{"formula": "dimerized Si(100) (2×1) precovered with one H per dimer atom and loaded with an additional 2.5 HCl per nm²", "case": "recoil ejection of H from the surface, kick along the outward normal to the H atom, which has 1 H-Si bond to the surface and lies 0.32 Å below the highest atom, 1.18 nm² cell at 0 K", "xc": "r2SCAN molecular dynamics", "remark": "this method missed its lab check on differences between elements' cohesive energies", "Eth for recoil ejection [eV]": 4.06, "threshold recoil energy divided by the unrelaxed removal energy": 1.09}
{"formula": "α-quartz SiO2(0001) with 9.7 geminal silanols per nm², then modified (added HF: 0.7 per nm²)", "case": "recoil ejection of F from the surface, kick along the outward normal to the F atom, which has 1 F-Si bond to the surface and lies 2.44 Å below the highest atom, 1.44 nm² cell at 0 K", "xc": "r2SCAN molecular dynamics", "remark": "not checked against measurements", "Eth for recoil ejection [eV]": 10.0, "threshold recoil energy divided by the unrelaxed removal energy": 1.41}
{"formula": "initially clean W(110) surface with F at a coverage of 4.7 × 10¹⁴ cm⁻²", "case": "recoil ejection of F from the surface, kick along the outward normal to the F atom, which has 2 F-W bonds to the surface and is outermost, 0.85 nm² cell at 0 K", "xc": "r2SCAN molecular dynamics", "remark": "this method missed its lab check on differences between elements' cohesive energies; the fragment may still share charge with the slab where its flight was stopped; may be off, as the trajectory didn't conserve energy well", "Eth for recoil ejection [eV]": 5.53, "threshold recoil energy divided by the unrelaxed removal energy": 1.02}
{"formula": "initially bare Cu(111), then modified (added F: 9.1 per nm²)", "case": "recoil ejection of CuF from the surface, kick along the outward normal to the group CuF as a whole with ligands that it shared with its neighbours, which has 9 Cu-Cu, 1 Cu-F and 2 F-Cu bonds to the surface and whose Cu lies 1.33 Å below the highest atom, 0.66 nm² cell at 0 K", "xc": "r2SCAN molecular dynamics", "remark": "this method missed its lab check on differences between elements' cohesive energies; may be off, as the trajectory didn't conserve energy well; it probably has to squeeze past another atom; the threshold for a recoil of one of its atoms alone could be quite different", "Eth for recoil ejection [eV]": 5.96, "threshold recoil energy divided by the unrelaxed removal energy": 1.22}